Calculations on Ba3CaGe2O8 in No. 164 with MACE-MPA-0 (machine-learned potential) yield a lowest optical-branch frequency at the BZ center (negative for an imaginary mode) of -79.97 cm⁻¹.